DFT results

Task: estimate the r2SCAN-D4//PBE0-D3(BJ) result for gaseous RuHBr2.
Answer: spin-state splitting E_BS-doublet − E_quartet 49.2 kJ mol⁻¹

Q: What does RPBE give for Si_Hf–V_Hf defect complex in Hf2Si (dihafnium silicide) (I4/mcm, no. 140) (remark: the same calculation in r2SCAN missed its lab check on diffusion in compounds; a lower path may exist)?
A: The migration barrier in the basal plane is 2.47 eV and the basal-plane diffusion activation energy Q, E_f + E_m, stoichiometric composition at 300 °C is 7.83 eV.

Q: What does transition-state theory on r2SCAN+rVV10 give for one He atom in fluorine-doped silicate glass (SiOF) with 7 at% F (Si36F8O68 supercell) (at one cell's bottleneck, in a ring of 8 Si and 8 O atoms, centred 2.41 Å from the nearest atom of the undisturbed glass, closest contact He to O 2.52 Å) (remark: not checked against measurements; the glass is a bond-switching model; uncertain by an order of magnitude or more; a real film may be far more permeable)?
A: The log₁₀ gas permeability in mol·m/(m²·s·Pa), that cell, dilute limit, 25 °C is -14.4, the log₁₀ gas permeability in mol·m/(m²·s·Pa), that cell, dilute limit, 200 °C is -13.8, the log₁₀ gas permeability in mol·m/(m²·s·Pa), that cell, dilute limit, 400 °C is -13.5 and the log₁₀ gas permeability in mol·m/(m²·s·Pa), that cell, dilute limit, 900 °C is -13.1.

Task: estimate the r2SCAN+rVV10 result for the reaction SiH2CH3* → SiH(CH3)* + H* (decomposition of an adsorbed fragment; the group's H moves to a surface Ge atom that is three or more bonds from its site, and its Si atom bonds to a surface Ge atom that is two bonds from its site) at the two atoms of one dimer (Ge-SiH2CH3 and Ge-H) on otherwise unpassivated Si(001)-(2×1) with Ge in the topmost layer (2.36 nm² cell) (remark: this method missed its lab check on barriers; a state with two lone dangling bonds may have a lower, spin-polarized form; the saddle may be that of another motion).
Answer: reaction barrier 1.46 eV and ΔE‡_rev 1.40 eV

Task: estimate the r2SCAN+rVV10 result for the reaction O-H* + SiH4 → O-SiH3* + H2 (first ligand exchange) on hydroxyl-terminated α-Al2O3(0001), 15.3 bridging OH per nm² (1.37 nm² cell).
Answer: d(H–H) at the TS (bond formed) 0.90 Å, d(Si–O) at the TS (bond formed) 1.73 Å, d(O–H) at the TS (bond cleaved) 1.37 Å, d(Si–H) at the TS (bond cleaved) 1.97 Å and lower bound on the TS imaginary frequency 645 cm-1

Task: estimate the LDA result for TiO2 (structure type α-PbO2) with Hf-for-Ti substitution at a level of 1 Hf per 8 f.u. (stress-free) (remark: the same calculation in r2SCAN+rVV10 missed its lab check; these methods wrongly put other TiO2 phases below rutile; the α-PbO2-type cell's phonons weren't tested).
Answer: relative energy (rutile = 0) -44.2 meV per formula unit

Q: What does r2SCAN+rVV10 give for the reaction O-H* + HfCl4 → O-HfCl3* + HCl at a full inhibitor layer of (dimethylamino)trimethylsilane (bound by SiMe3(NMe2) + H* → SiC3H9* + C2H7N; 0.7 per nm²) on methylated a-SiO2 (SiOCH model) with 2.8 Si-CH3 and 1.4 OH per nm² (1.45 nm² cell) (remark: one patch of a glass that a learned potential made; the slab may have a lower form)?
A: The QTAIM charge of the reacting O atom at the transition state is -1.47 e, the QTAIM charge of the reacting H atom at the transition state is 0.48 e, the QTAIM charge of the reacting Hf atom at the transition state is 2.49 e and the QTAIM charge of the reacting Cl atom at the transition state is -0.52 e.

Q: What does r²SCAN give for interstitial C at the tetragonal MoSi2(110)/Ti-terminated TiN(111) interface (one solute atom per 0.71 nm², matched at 4:9 surface cells, rotated by 0.1°, TiN strained by 0.9% and 0.6%) (remark: not checked against measurements; an idealized interface, with no sites tried inside the TiN)?
A: The most negative segregation energy from an interstitial site in bulk MoSi2 (negative if segregation is favoured) is -3.80 eV.

Task: estimate the HSE06 on r2SCAN geometries result for a Zn atom (bonded to 5 O; 3.85 Å from the defect) at an O vacancy holding one H (charge +1; as H on metal; the missing O was bonded to 1 In and 2 Ga; nearest metals Ga at 1.8 Å, In at 2.1 Å, Ga at 2.8 Å, Ga at 3.2 Å and Ga at 3.2 Å) in amorphous indium gallium zinc oxide with an atomic ratio of In:Ga:Zn = 1:3:2 (remark: such values missed their lab check; a learned potential made the glass).
Answer: ⁶⁷Zn quadrupole coupling C_Q (eQV_zz/h) 15.9 MHz

Task: estimate the r2SCAN+rVV10 result for a lone Li atom on free-standing trigonal-prismatic (1H) monolayer MoS2 with two O replacing the stacked S pair of one column (where it lands) (remark: this method missed its lab check).
Answer: perpendicular distance from the mid-plane of the sheet 2.72 Å

Q: What does rev-vdW-DF2//r2SCAN+rVV10 give for the reaction AsH2C(CH3)3(g) → AsHC(CH3)3* + H* (dissociative adsorption) at two neighbouring rebonded atoms at a step's foot (bare Si and bare Si) on adsorbate-free Si(001)-2×1 with SB steps in the rebonded configuration (4.73 nm² cell) (remark: not checked against measurements; a structure isn't fully relaxed; its electronic state is in doubt; the steps were kept buckled, though a level form with spins is lower in some methods)?
A: The reaction energy with the separated reactants as the zero of energy, to the product is -2.48 eV.

Q: What does r²SCAN give for a Ga atom (bonded to 4 O; 3.48 Å from the defect) at an O vacancy (charge +2; the missing O was bonded to 3 In; nearest metals In at 2.1 Å, In at 2.2 Å, In at 2.2 Å, Zn at 3.0 Å and In at 3.2 Å) in amorphous form of InGaZnO4 (remark: not checked against measurements; a learned potential made the glass; without the cell's charged background, about 0.2 eV higher per unit of positive charge; with the core hole its sign may differ)?
A: The initial-state Ga 1s binding energy relative to the average for gallium in the defect-free film is -0.09 eV and the change in the atom's initial-state Ga 1s binding energy on introducing the defect is -0.13 eV.

Q: What does RPBE//rev-vdW-DF2 give for the reaction TiBr4(g) + 1/2 H2(g) + NH3(g) → TiN(s) + 4 HBr(g) (remark: this method missed its lab check, putting depositions too far uphill)?
A: The ZPE-uncorrected reaction energy (electronic energies only) is 2.53 eV, the free energy change of the reaction at 200 °C, 1 bar of each gas is 1.36 eV, the free energy change of the reaction at 300 °C, 1 bar of each gas is 1.18 eV and the free energy change of the reaction at 400 °C, 1 bar of each gas is 1.01 eV.

Task: estimate the binary-encounter-Bethe (BEB) theory on Hartree-Fock orbitals with an ωB97M-V threshold result for gaseous SnCl(NMe2)2 (name: chlorobis(dimethylamido)tin) (remark: not checked against measurements; its ionization threshold is unsure).
Answer: ionization rate constant K_iz for Maxwellian electrons at T_e = 2 eV 7.6e-16 m³/s, ionization rate constant K_iz for Maxwellian electrons at T_e = 3 eV 5.1e-15 m³/s, ionization rate constant K_iz for Maxwellian electrons at T_e = 5 eV 3.1e-14 m³/s and ionization rate constant K_iz for Maxwellian electrons at T_e = 10 eV 1.5e-13 m³/s

Q: What does r2SCAN+rVV10 give for one Zn atom on defect-free freestanding single-layer 1H-MoS2 (where it lands, in a periodic sheet of 81 atoms)?
A: The HOMO energy referenced to vacuum at the atom-bearing face is -5.80 eV and the lowest unoccupied level relative to vacuum on the atom side is -4.40 eV.

Q: What does ωB97M-V with measured sublimation enthalpies give for the reaction Rh(acac)(cod)(g) + 3/2 CH3CH(CH3)OH(g) → Rh(s) + 3/2 CH3C(CH3)O(g) + CH2CO(g) + 5 C2H4(g) + CO(g) (acac: acetylacetonate, cod: 1,5-cyclooctadiene) (remark: this method missed its lab check)?
A: The ΔH_r at 298 K is 4.48 eV.

Task: estimate the CCSD(T)//ωB97X-D3(BJ) result for gaseous Ga(NMe2) (name: (dimethylamido)gallium).
Answer: VIE 8.05 eV

Task: estimate the optB88-vdW//r2SCAN+rVV10 result for (cyclopentadienyl)tris(dimethylamido)hafnium adsorbed on a full inhibitor layer of ethanethiol (bound by EtSH + OH* → C2H5S* + H2O; 3.3 per nm²), less one molecule per cell, on amorphous HfO2 surface with an OH density of 6.7 nm⁻² (1.19 nm² cell) (remark: not checked against measurements; one patch of a glass that a learned potential made).
Answer: molecular E_ads, negative for exothermic adsorption -1.50 eV

Q: What does r2SCAN+rVV10 give for layered hexagonal (held flat) GaN with In on 25% of the cation sites (stress-free, one quasi-random Ga36In12N48 cell) (remark: the same calculation in HSE06 missed its lab check)?
A: The theoretical E_g (counting any defect levels) is 1.30 eV.

Task: estimate the optB88-vdW//rev-vdW-DF2 result for the reaction Al(CH3)3I* → Al(CH3)3* + I* on Mo(110) (remark: this method puts whole depositions too far uphill; an adsorbate has partly split; a pose with a barely broken bond is lower).
Answer: surface reaction energy ΔE, each adsorbate in its own cell -1.11 eV

Task: estimate the r2SCAN+rVV10 result for AlMe2Cl adsorbed on bare rutile GeO2(110) (coverage 0.93 per nm², intact) (remark: at best metastable, as a reacted form is lower in r2SCAN+rVV10).
Answer: surface distortion energy 0.93 eV, adsorbate distortion energy 1.06 eV, interaction energy of the strained adsorbate and surface in the distortion/interaction analysis -4.35 eV and nonlocal dispersion contribution to the adsorption energy -0.42 eV

Q: What does r²SCAN give for an O atom (bonded to 2 In and 1 Ga; 2.81 Å from the defect) at an O vacancy holding two H (charge +2; as one H on metal and a hydroxyl; the missing O was bonded to 2 In, 1 Ga and 1 Zn; nearest metals In at 2.1 Å, Zn at 2.2 Å, In at 2.2 Å, Ga at 2.4 Å and Ga at 3.7 Å) in amorphous indium gallium zinc oxide with an atomic ratio of In:Ga:Zn = 10:1:1 (remark: such values missed their lab check; a learned potential made the glass)?
A: The C_Q(¹⁷O) is 5.84 MHz and the electric field gradient asymmetry parameter is 0.09.

Task: estimate the a collision-limit estimate on r2SCAN-D4//PBE0-D3(BJ) result for the gas-phase reaction ZnCl(acac) → ZnCl + acac (acac: acetylacetonato) (remark: not checked against measurements).
Answer: upper bound on log10(k∞/s⁻¹) at 200 °C -24.0, upper bound on log10(k∞/s⁻¹) at 300 °C -16.4 and upper bound on log10(k∞/s⁻¹) at 400 °C -11.0

Task: estimate the PBEsol on HSE06 geometries result for the mean line of the regular Al atoms inside the amorphous Al2O3 in a stack of (0001) GaN capped with Al2O3 (remark: one small model of the interface; the glass has partly ordered; the frozen core made Al's shifts 12% off in test molecules).
Answer: standard deviation of per-atom Al 2p shifts in the initial-state approximation 0.35 eV